Computed values

Formula; Space group; Functional; Remark; Average volume per atom [Å³/atom]
Bi2MgSr2; Cmc21, #36; r²SCAN; -; 36
ZrW2N3; Cm; SevenNet-0 (machine-learned potential); doubtful: it relaxed to a cell whose proportions differ from the given one's by over 8%; 11
CdGe2; R-3m, #166; HSE; -; 23
Al4PtSi; P4/mmm, #123; mBEEF; -; 17